Relaxed structures from a DFT study of these cases:
- C on O's site with added H near the interface of amorphous HfO2 on amorphous InGa3Zn2O8
- C on O's site near the interface of amorphous HfO2 on amorphous InGa3Zn2O8

They can include metastable forms and reference structures, such as a clean host or a free molecule. Learned potentials proposed many of the starting structures, and made any amorphous part.

A periodic cell (CGa30HHf40In10O159Zn20, charge +2, net moment 1 μB), relaxed in r2SCAN:
261
Lattice="11 0 0 0 11 0 0 0 25.96" pbc="T T T"
Ga 0.893 4.836 0.199
O 0.616 1.273 0.393
Ga 1.841 9.296 0.565
O 4.538 5.702 0.705
O 0.661 7.903 0.728
O 4.327 10.957 0.674
O 10.258 5.791 0.934
O 3.503 8.429 0.917
Zn 4.774 1.871 0.992
In 9.739 2.403 1.112
O 7.655 9.929 1.339
Zn 7.266 0.827 1.726
O 1.838 5.467 1.702
O 7.215 5.842 1.663
Zn 7.105 7.934 1.812
In 9.758 9.82 1.857
O 1.008 10.29 1.927
Ga 1.398 1.246 2.137
O 6.226 2.591 2.138
Zn 5.743 4.55 2.067
Ga 4.525 9.746 2.116
O 3.154 1.984 2.169
Ga 0.503 6.744 2.267
O 9.097 7.776 2.304
O 0.588 2.988 2.393
O 9.316 0.837 2.5
Ga 8.905 5.548 2.515
In 3.469 6.742 2.462
O 8.887 3.675 2.565
Zn 2.642 3.801 2.692
O 5.253 8.043 2.858
O 5.77 0.034 3.018
O 1.697 7.827 3.154
O 4.259 4.878 3.351
O 3.332 10.134 3.465
Zn 7.553 2.807 3.639
O 10.584 5.757 3.554
Zn 4.052 0.978 3.702
Ga 1.492 9.631 3.73
Ga 0.183 4.036 3.89
O 10.304 9.622 4.012
O 1.173 0.718 4.052
O 8.143 6.043 4.236
In 10.087 0.779 4.52
In 9.077 7.915 4.472
Ga 6.756 10.62 4.494
O 1.917 4.245 4.558
Ga 5.47 7.849 4.71
O 7.12 8.853 4.687
O 3.486 6.879 4.856
O 8.024 0.95 4.957
O 10.247 2.944 5.039
O 6.598 3.528 5.095
Ga 3.49 5.025 5.137
O 3.695 1.932 5.269
Ga 7.219 5.163 5.516
O 1.631 9.311 5.591
O 5.902 6.406 5.725
O 5.895 0.195 6.016
In 1.913 1.207 6.007
Ga 2.778 8.017 6.099
Zn 5.076 2.856 6.168
O 4.588 8.666 6.339
O 9.735 7.871 6.445
O 10.83 0.299 6.554
Zn 0.014 9.29 6.66
Ga 7.48 1.067 6.791
Ga 10.447 3.357 6.812
O 4.075 4.496 6.815
Ga 4.747 10.345 7.135
O 7.97 5.158 7.221
O 1.073 2.63 7.303
O 10.532 5.105 7.327
Zn 5.674 7.207 7.414
O 3.04 10.993 7.397
O 6.322 2.282 7.585
O 9.098 2.257 7.57
Ga 9.115 6.59 7.599
O 2.023 7.443 7.683
O 8.329 10.708 7.822
Zn 1 5.844 8.144
Ga 9.962 0.575 8.221
O 7.4 7.588 8.297
In 7.704 3.586 8.635
Ga 4.232 4.664 8.718
O 0.357 9.834 8.674
O 5.775 10.334 8.652
O 4.514 6.667 8.863
Ga 7.433 9.375 8.861
Ga 2.181 10.34 8.893
Zn 1.809 2.64 8.996
Zn 5.487 1.54 9.195
O 3.794 2.888 9.162
O 10.15 6.938 9.2
Ga 2.819 7.401 9.43
O 6.034 4.652 9.462
O 2.363 5.479 9.547
O 3.433 9.175 9.584
O 1.988 0.788 9.962
Ga 10.702 8.708 10.043
O 9.948 0.971 10.06
O 7.218 2.044 10.104
In 6.207 6.61 10.219
O 8.905 9.3 10.202
O 9.002 4.069 10.327
Ga 9.669 5.76 10.537
O 6.397 8.779 10.537
O 1.311 7.851 10.601
O 1.195 3.155 10.748
Ga 4.832 9.891 10.675
O 4.844 0.712 10.771
Ga 8.344 0.911 11.009
Zn 0.558 0.465 11.151
In 3.35 2.05 11.21
O 8.166 6.647 11.205
Ga 1.888 4.858 11.329
Zn 7.352 3.438 11.539
O 0.059 5.352 11.622
O 3.523 4.084 11.722
Ga 7.867 8.972 11.731
O 4.974 6.681 11.894
O 0.105 9.675 11.875
In 10.378 3.103 11.958
H 7.995 6.575 12.167
O 7.625 10.731 12.267
O 4.463 9.405 12.405
O 8.505 2.026 12.517
Ga 1.135 8.106 12.495
Ga 4.694 5.058 12.683
O 0.133 1.342 12.847
O 2.08 6.398 12.869
O 2.907 1.034 12.957
C 6.396 4.237 12.962
Zn 5.582 8.051 13.187
O 10.537 7.467 13.302
O 7.555 8.039 13.252
O 1.254 3.747 13.419
Zn 10.491 10.538 13.511
O 9.623 4.268 13.589
Zn 3.405 10.272 13.658
Hf 0.218 5.56 13.762
Hf 7.53 0.891 14.127
O 2.015 8.716 14.102
Hf 1.676 1.982 14.183
O 6.925 4.481 14.197
O 4.165 5.321 14.521
Zn 8.976 7.689 14.524
Hf 3.075 7.038 14.794
O 9.06 10.782 14.801
O 5.895 2.019 14.905
O 4.922 7.965 15.009
O 0.68 0.072 15.066
O 6.237 10.57 15.211
O 8.644 2.221 15.336
O 9.797 6.005 15.339
O 3.378 2.525 15.392
Hf 5.237 3.877 15.423
Hf 8.671 4.245 15.383
O 1.471 5.821 15.404
O 3.241 10.623 15.559
O 0.738 2.432 16.013
Hf 4.761 0.761 16.221
Hf 10.144 1.088 16.165
O 7.934 7.902 16.186
Hf 1.467 9.572 16.271
Hf 6.172 8.911 16.387
O 6.96 4.667 16.58
O 2.728 7.89 16.625
O 10.909 8.02 16.681
Hf 0.165 5.991 16.927
O 9.957 4.27 17.047
Hf 2.345 3.016 17.198
O 4.441 3.909 17.274
O 10.405 10.444 17.363
O 6.122 1.357 17.666
O 5.451 7.414 17.728
Hf 9.196 8.651 17.722
O 4.947 9.963 17.697
O 3.61 1.575 17.876
O 1.692 4.769 17.941
O 7.581 9.851 17.913
O 9.623 1.759 18.01
O 2.186 10.099 18
Hf 6.768 5.99 18.052
Hf 3.577 8.275 18.467
O 1.258 2.048 18.671
O 8.4 6.938 18.703
Hf 5.309 2.857 18.887
Hf 10.441 3.482 18.914
O 10.787 5.882 18.942
O 1.657 7.734 19.18
Hf 6.531 0.079 19.301
Hf 10.097 0.248 19.34
Hf 2.754 0.528 19.431
O 5.999 4.85 19.391
O 10.12 8.979 19.495
O 3.732 6.422 19.55
O 8.839 4.37 19.83
O 6.999 2.199 19.878
Hf 1.735 5.777 19.875
O 4.745 1.008 20.049
O 3.433 9.554 20.134
O 0.862 10.901 20.277
O 8.358 10.922 20.281
O 4.155 3.447 20.438
O 10.004 2.016 20.497
O 0.721 4.007 20.476
Hf 9.476 6.261 20.468
Hf 0.909 8.877 20.667
O 6.217 9.717 20.92
O 2.467 1.617 21.224
Hf 4.652 5.332 21.156
O 0.315 6.859 21.299
Hf 7.788 3.307 21.36
O 8.228 7.591 21.368
Hf 0.649 2.27 21.602
O 2.621 5.653 21.714
O 6.593 4.879 21.881
Hf 4.457 9.082 21.9
Hf 8.153 9.571 21.852
O 5.318 7.166 21.951
O 10.31 9.521 21.992
Hf 4.294 2.046 22.079
O 9.052 5.256 22.233
O 2.326 8.468 22.162
O 6.308 2.19 22.524
O 4.321 10.985 22.562
O 4.231 4.009 22.9
Hf 7.202 6.596 22.887
O 8.767 2.706 23.043
Hf 1.663 6.779 23.107
O 0.522 3.44 23.201
O 0.481 0.905 23.27
O 7.201 8.637 23.47
O 8.686 10.691 23.544
Hf 10.69 10.155 23.835
Hf 9.673 4.332 23.95
O 0.316 8.193 23.968
O 4.329 8.909 24.034
O 3.217 1.71 24.069
Hf 7.151 2.144 24.439
O 5.837 5.932 24.433
O 3.14 6.356 24.396
O 0.339 5.765 24.5
O 8.61 6.374 24.516
Hf 3.945 10.843 24.591
O 6.097 0.271 24.701
Hf 1.304 2.159 24.713
Hf 4.164 4.452 24.82
O 1.943 10.257 24.973
O 8.064 3.856 25.145
Hf 7.499 9.911 25.173
O 5.443 2.974 25.4
Hf 10.2 7.323 25.403
Hf 4.673 7.429 25.37
O 2.36 3.808 25.509
O 10.712 3.462 25.568
O 9.611 9.352 25.57
Zn 7.246 5.472 25.768
O 8.244 1.201 25.91
O 6.383 8.275 25.942

A periodic cell (CGa30HHf40In10O159Zn20, charge +2, net moment 1 μB), relaxed in r2SCAN:
261
Lattice="11 0 0 0 11 0 0 0 25.96" pbc="T T T"
O 6.316 8.39 0.002
Ga 0.859 4.851 0.227
O 0.63 1.327 0.366
Ga 1.825 9.351 0.554
O 4.52 5.745 0.711
O 4.286 10.982 0.655
O 0.594 8.005 0.786
O 3.469 8.463 0.908
Zn 4.768 1.883 1.001
O 10.268 5.832 0.956
In 9.724 2.443 1.097
O 7.694 9.964 1.333
Zn 7.28 0.854 1.739
O 1.839 5.506 1.701
O 7.18 5.875 1.718
Zn 7.088 7.978 1.806
In 9.782 9.827 1.846
O 1.024 10.355 1.923
Ga 1.399 1.294 2.124
O 6.231 2.604 2.145
Zn 5.749 4.559 2.121
Ga 4.51 9.77 2.1
O 3.155 2.021 2.17
Ga 0.511 6.777 2.282
O 9.061 7.79 2.321
O 0.585 3.038 2.367
O 9.336 0.867 2.471
Ga 8.896 5.599 2.534
In 3.474 6.766 2.47
O 8.883 3.718 2.555
Zn 2.64 3.833 2.697
O 5.239 8.072 2.861
O 5.77 0.048 2.992
O 1.71 7.863 3.16
O 4.254 4.887 3.359
O 3.339 10.172 3.465
Zn 7.57 2.839 3.648
O 10.589 5.795 3.567
Zn 4.058 1.01 3.701
Ga 1.504 9.671 3.726
Ga 0.176 4.067 3.884
O 1.179 0.761 4.047
O 10.314 9.641 3.992
O 8.163 6.049 4.282
In 10.094 0.794 4.503
In 9.079 7.934 4.49
Ga 6.751 10.634 4.473
O 1.91 4.256 4.563
Ga 5.478 7.856 4.715
O 7.12 8.87 4.677
O 3.493 6.88 4.845
O 8.025 0.966 4.929
O 10.241 2.958 5.017
O 6.607 3.543 5.105
Ga 3.487 5.029 5.15
O 3.701 1.984 5.256
Ga 7.224 5.173 5.557
O 1.644 9.333 5.584
O 5.908 6.422 5.743
O 5.891 0.215 5.993
In 1.923 1.254 6.001
Ga 2.773 8.019 6.077
Zn 5.083 2.876 6.189
O 4.585 8.666 6.336
O 10.844 0.312 6.53
O 9.748 7.883 6.458
Zn 0.031 9.298 6.654
Ga 7.486 1.088 6.765
Ga 10.438 3.38 6.788
O 4.095 4.522 6.826
Ga 4.748 10.35 7.107
O 1.052 2.642 7.312
O 7.955 5.149 7.273
O 10.523 5.131 7.265
O 3.057 0.033 7.379
Zn 5.653 7.206 7.443
O 6.329 2.283 7.589
O 9.102 2.279 7.559
Ga 9.117 6.591 7.613
O 2.039 7.417 7.653
O 8.338 10.727 7.785
Ga 9.972 0.595 8.181
Zn 0.941 5.869 8.174
O 7.426 7.599 8.237
O 0.396 9.814 8.646
O 5.796 10.311 8.619
In 7.72 3.568 8.686
Ga 4.237 4.659 8.741
Ga 7.47 9.367 8.836
O 4.553 6.642 8.939
Ga 2.199 10.36 8.867
Zn 1.748 2.654 9.023
O 3.763 2.88 9.113
Zn 5.571 1.442 9.177
O 10.196 6.887 9.215
Ga 2.828 7.393 9.39
O 6.029 4.584 9.516
O 2.333 5.48 9.524
O 3.45 9.165 9.496
O 2.012 0.784 9.977
O 10.023 0.975 10.012
Ga 10.711 8.673 9.988
O 7.287 1.946 10.07
O 8.929 9.358 10.148
In 6.358 6.542 10.219
O 8.866 4.126 10.485
O 6.411 8.729 10.501
O 1.344 7.847 10.591
Ga 4.873 9.834 10.577
O 4.862 0.652 10.743
Ga 9.58 5.832 10.682
O 1.174 3.168 10.788
Ga 8.418 0.794 10.943
Zn 0.571 0.409 11.133
In 3.43 2.104 11.108
O 8.197 6.843 11.222
Ga 1.864 4.906 11.309
Zn 7.347 3.305 11.609
O 3.525 4.151 11.642
O 0.021 5.319 11.694
Ga 7.935 8.737 11.688
O 0.062 9.605 11.835
In 10.401 3.074 12.048
O 5.357 6.433 12.049
O 7.647 10.635 12.186
O 4.408 9.251 12.285
O 8.617 1.915 12.465
Ga 1.14 8.078 12.485
Ga 4.796 4.866 12.692
O 2.105 6.381 12.828
O 0.239 1.215 12.885
O 3.176 1.245 12.942
C 6.064 3.418 13.063
Zn 5.659 8.019 13.132
O 10.589 7.423 13.384
O 7.561 8.27 13.429
Zn 10.327 10.409 13.426
O 1.283 3.691 13.497
Zn 3.717 10.443 13.482
O 9.667 4.211 13.753
Hf 0.247 5.519 13.845
Hf 7.451 0.726 13.988
O 6.044 2.392 14.027
Hf 1.748 1.904 14.127
O 2.03 8.658 14.117
O 4.23 5.316 14.48
Zn 9.037 7.641 14.529
H 7.034 5.626 14.71
Hf 3.131 7.01 14.696
O 8.85 10.605 14.768
O 4.908 8.02 14.933
O 0.295 10.598 15.084
O 5.951 10.775 15.244
O 3.001 10.891 15.187
O 8.54 2.105 15.284
Hf 5.033 3.718 15.287
O 7.064 4.983 15.432
O 1.62 5.767 15.359
O 3.283 2.724 15.57
O 10.001 5.953 15.573
Hf 9.028 4.085 15.708
O 0.667 1.925 15.88
Hf 9.937 0.824 16.109
O 8.007 7.904 16.149
Hf 1.533 9.479 16.07
Hf 6.228 8.858 16.289
O 2.72 7.763 16.607
Hf 4.257 0.396 16.681
O 10.967 8.143 16.74
O 10.872 4.043 16.935
Hf 0.559 6.199 17.024
Hf 1.782 2.997 17.236
O 5.372 4.041 17.176
O 5.512 7.263 17.529
O 5.878 1.228 17.645
O 8.337 4.338 17.593
O 4.822 9.721 17.618
O 10.051 10.417 17.573
O 2.39 10.503 17.624
Hf 9.093 8.54 17.807
O 9.489 1.869 17.874
Hf 6.778 5.659 17.919
O 7.398 9.716 17.918
O 3.429 1.916 18.005
O 2.073 4.863 17.985
Hf 3.68 8.023 18.437
O 0.961 1.884 18.71
O 8.17 6.893 18.718
O 10.677 5.777 18.842
Hf 5.26 2.845 18.88
Hf 9.99 3.685 18.857
O 1.653 7.584 18.998
Hf 6.515 0.046 19.312
Hf 10.11 0.522 19.272
Hf 2.642 0.555 19.467
O 6.048 4.791 19.512
O 3.819 6.4 19.623
O 10.098 8.407 19.579
O 6.942 2.114 19.822
Hf 1.743 5.671 19.912
O 4.638 0.942 20.017
O 3.337 9.455 19.99
O 0.808 10.719 20.079
O 8.418 10.842 20.145
O 8.749 4.549 20.162
O 0.642 3.995 20.318
Hf 9.427 6.488 20.448
O 9.799 2.16 20.504
O 4.165 3.437 20.482
Hf 0.897 8.751 20.57
O 6.18 9.801 20.942
O 2.313 1.672 21.195
Hf 4.716 5.325 21.237
Hf 7.644 3.279 21.349
O 0.381 6.776 21.266
O 8.072 7.7 21.341
Hf 0.509 2.424 21.574
O 2.636 5.603 21.727
Hf 8.143 9.639 21.849
Hf 4.375 9.069 21.855
O 10.308 9.512 21.941
O 6.62 4.897 22.028
O 5.298 7.205 21.977
Hf 4.197 2.047 22.085
O 2.305 8.428 22.102
O 9.112 5.65 22.411
O 6.221 2.157 22.509
O 4.186 10.978 22.51
O 4.225 4.007 22.939
O 8.696 2.843 23.005
Hf 7.245 6.675 22.951
Hf 1.632 6.756 23.101
O 0.415 0.986 23.228
O 0.468 3.562 23.16
O 7.249 8.704 23.513
O 8.704 10.768 23.509
Hf 10.7 10.182 23.779
O 0.316 8.206 23.943
O 3.169 1.724 24.041
Hf 9.611 4.449 23.957
O 4.299 8.93 23.992
Hf 7.094 2.204 24.44
O 3.115 6.384 24.393
O 0.32 5.807 24.535
O 5.811 5.991 24.459
Hf 3.917 10.858 24.566
O 6.061 0.306 24.664
Hf 1.259 2.209 24.678
O 8.537 6.469 24.691
Hf 4.138 4.503 24.851
O 1.906 10.275 24.934
O 8.017 3.907 25.151
Hf 7.508 9.987 25.175
O 5.409 3 25.412
Hf 10.202 7.377 25.414
Hf 4.653 7.479 25.363
O 10.669 3.499 25.539
O 2.326 3.839 25.494
O 9.626 9.421 25.528
Zn 7.183 5.496 25.826
O 8.195 1.241 25.881

A periodic cell (CGa30HHf40In10O159Zn20, charge +2, net moment 1 μB), relaxed in r2SCAN:
261
Lattice="11 0 0 0 11 0 0 0 25.96" pbc="T T T"
Ga 0.9 4.818 0.202
O 0.631 1.266 0.401
Ga 1.848 9.291 0.57
O 4.547 5.688 0.704
O 0.664 7.9 0.725
O 4.327 10.949 0.67
O 10.268 5.782 0.931
O 3.51 8.42 0.914
Zn 4.782 1.861 0.995
In 9.751 2.395 1.12
O 7.667 9.916 1.331
Zn 7.277 0.819 1.721
O 1.85 5.458 1.7
O 7.228 5.84 1.669
Zn 7.116 7.929 1.816
In 9.77 9.812 1.86
O 1.019 10.284 1.936
Ga 1.413 1.242 2.145
O 6.232 2.592 2.136
Zn 5.751 4.551 2.074
Ga 4.53 9.743 2.115
O 3.168 1.981 2.178
Ga 0.515 6.74 2.262
O 9.111 7.773 2.314
O 0.601 2.983 2.398
O 9.325 0.828 2.502
Ga 8.919 5.545 2.526
In 3.476 6.736 2.47
O 8.894 3.672 2.565
Zn 2.669 3.798 2.708
O 5.256 8.042 2.857
O 5.781 0.033 3.011
O 1.709 7.825 3.149
O 4.274 4.889 3.367
O 10.604 5.751 3.55
O 3.345 10.13 3.472
Zn 7.556 2.812 3.639
Zn 4.063 0.973 3.712
Ga 1.505 9.624 3.744
Ga 0.211 4.038 3.895
O 10.315 9.63 4.021
O 1.189 0.714 4.061
O 8.172 6.044 4.252
In 10.102 0.79 4.526
In 9.086 7.925 4.481
Ga 6.772 10.63 4.489
O 1.943 4.239 4.568
Ga 5.466 7.864 4.711
O 7.125 8.861 4.681
O 3.479 6.883 4.88
O 8.037 0.967 4.953
O 10.275 2.954 5.049
O 6.614 3.547 5.094
Ga 3.505 5.035 5.168
O 3.709 1.931 5.277
Ga 7.231 5.179 5.527
O 1.636 9.298 5.607
O 5.903 6.414 5.712
O 5.908 0.211 6.006
In 1.923 1.214 6.019
Ga 2.776 8.005 6.142
Zn 5.086 2.874 6.165
O 4.595 8.675 6.344
O 9.748 7.893 6.451
O 10.838 0.332 6.567
Zn 0.01 9.328 6.666
Ga 7.488 1.089 6.786
Ga 10.492 3.389 6.815
O 4.107 4.504 6.85
Ga 4.757 10.359 7.122
O 1.106 2.647 7.316
O 10.56 5.132 7.339
O 7.952 5.206 7.255
Zn 5.694 7.231 7.399
O 3.051 10.998 7.407
O 6.343 2.319 7.57
O 9.137 2.304 7.584
Ga 9.151 6.608 7.611
O 2.066 7.435 7.743
O 8.35 10.761 7.83
Ga 9.977 0.626 8.253
Zn 0.963 5.89 8.298
O 7.406 7.655 8.274
In 7.735 3.601 8.63
O 5.783 10.405 8.638
O 0.381 9.87 8.67
Ga 4.259 4.663 8.774
O 4.586 6.634 8.869
Ga 7.457 9.434 8.884
Ga 2.208 10.328 8.907
Zn 1.834 2.654 9.009
Zn 5.489 1.499 9.164
O 3.827 2.875 9.175
O 10.22 6.939 9.194
Ga 2.889 7.388 9.479
O 6.076 4.605 9.64
O 2.416 5.481 9.638
O 3.484 9.176 9.594
O 1.996 0.778 9.975
O 7.233 1.984 10.036
Ga 10.727 8.725 10.015
O 9.96 1.069 10.108
In 6.33 6.679 10.179
O 8.96 9.356 10.159
O 8.91 4.158 10.382
O 6.439 8.875 10.547
Ga 9.578 5.884 10.623
O 1.337 7.881 10.605
Ga 4.858 9.914 10.708
O 4.905 0.739 10.835
O 1.232 3.144 10.77
Ga 8.33 0.893 11.04
Zn 0.576 0.49 11.206
In 3.348 2.017 11.211
O 8.176 6.874 11.176
Zn 7.072 3.401 11.408
Ga 1.919 4.816 11.434
O 0.014 5.317 11.607
Ga 7.978 8.789 11.722
In 10.268 3.135 11.835
O 3.615 4.027 11.774
O 4.966 6.756 11.799
O 0.124 9.688 11.896
O 7.886 10.637 12.307
O 4.443 9.431 12.424
O 8.166 2.111 12.516
Ga 1.116 8.091 12.489
Ga 4.799 5.125 12.556
H 7.436 5.493 12.569
O 2.078 6.353 12.844
O 2.737 0.971 12.903
O 10.945 1.407 12.854
C 6.723 4.728 12.895
Zn 5.586 8.088 13.17
O 10.528 7.436 13.293
O 1.295 3.77 13.362
O 7.498 8.21 13.401
Zn 10.368 10.513 13.478
O 9.636 4.168 13.619
Zn 3.319 10.252 13.643
Hf 0.175 5.525 13.74
Hf 7.493 0.831 14.121
Hf 1.577 1.993 14.138
O 2.016 8.639 14.102
O 6.903 4.382 14.176
O 4.236 5.223 14.391
Zn 8.894 7.578 14.501
O 5.809 1.975 14.847
Hf 3.066 6.959 14.763
O 9.014 10.734 14.851
O 0.631 0.022 15.026
O 4.897 7.879 14.993
O 6.187 10.524 15.196
O 9.765 5.954 15.319
O 8.582 2.157 15.352
O 3.306 2.505 15.364
Hf 8.655 4.168 15.401
O 1.454 5.759 15.384
Hf 5.148 3.788 15.451
O 3.187 10.585 15.543
O 0.673 2.405 15.98
Hf 4.727 0.672 16.219
Hf 10.106 1.02 16.156
Hf 1.436 9.524 16.244
O 7.876 7.742 16.263
Hf 6.158 8.843 16.349
O 6.904 4.583 16.553
O 2.696 7.826 16.597
O 10.872 7.967 16.672
Hf 0.142 5.948 16.911
O 9.906 4.245 17.057
Hf 2.291 2.947 17.184
O 4.362 3.877 17.277
O 10.407 10.393 17.361
O 6.096 1.333 17.64
O 4.922 9.918 17.631
O 5.423 7.377 17.716
Hf 9.17 8.599 17.728
O 3.579 1.524 17.859
O 1.636 4.695 17.93
O 7.565 9.817 17.877
O 9.596 1.714 18.004
Hf 6.77 5.971 17.997
O 2.176 10.04 17.976
Hf 3.551 8.23 18.436
O 1.212 1.97 18.647
O 8.375 6.9 18.738
Hf 5.297 2.828 18.873
Hf 10.43 3.436 18.91
O 10.771 5.858 18.932
O 1.643 7.696 19.176
Hf 6.542 0.06 19.285
Hf 10.113 0.212 19.327
O 5.988 4.828 19.337
Hf 2.755 0.466 19.421
O 3.707 6.367 19.52
O 10.102 8.935 19.491
O 8.843 4.325 19.839
O 6.991 2.172 19.863
Hf 1.718 5.736 19.866
O 4.745 0.976 20.025
O 3.462 9.514 20.103
O 0.872 10.844 20.271
O 8.364 10.89 20.257
O 4.161 3.417 20.432
O 10.012 1.971 20.494
O 0.718 3.964 20.462
Hf 9.463 6.223 20.466
Hf 0.885 8.827 20.667
O 6.221 9.701 20.904
Hf 4.646 5.311 21.129
O 2.466 1.587 21.198
O 0.306 6.816 21.299
Hf 7.776 3.278 21.36
O 8.234 7.568 21.376
Hf 0.651 2.236 21.602
O 2.616 5.623 21.701
Hf 8.149 9.548 21.844
O 6.585 4.859 21.85
O 5.312 7.142 21.931
Hf 4.46 9.058 21.886
O 10.304 9.493 21.987
Hf 4.289 2.022 22.073
O 2.329 8.438 22.14
O 9.032 5.228 22.237
O 6.303 2.166 22.518
O 4.321 10.961 22.551
O 4.231 3.989 22.891
Hf 7.197 6.571 22.881
O 8.764 2.682 23.04
Hf 1.671 6.752 23.102
O 0.52 3.415 23.195
O 0.483 0.881 23.27
O 7.188 8.617 23.459
O 8.684 10.668 23.536
Hf 10.689 10.131 23.829
Hf 9.673 4.311 23.947
O 0.329 8.174 23.959
O 4.327 8.887 24.027
O 3.216 1.689 24.052
Hf 7.152 2.126 24.438
O 5.84 5.913 24.428
O 3.146 6.336 24.39
O 0.344 5.744 24.494
O 8.612 6.366 24.512
Hf 3.949 10.822 24.584
O 6.101 0.25 24.698
Hf 1.308 2.14 24.713
Hf 4.171 4.434 24.81
O 1.948 10.245 24.973
O 8.057 3.849 25.132
Hf 7.502 9.886 25.166
O 5.443 2.952 25.392
Hf 10.211 7.304 25.396
Hf 4.675 7.413 25.37
O 2.365 3.79 25.501
O 10.714 3.447 25.567
O 9.615 9.333 25.56
Zn 7.255 5.467 25.772
O 8.25 1.196 25.91
O 6.387 8.257 25.941
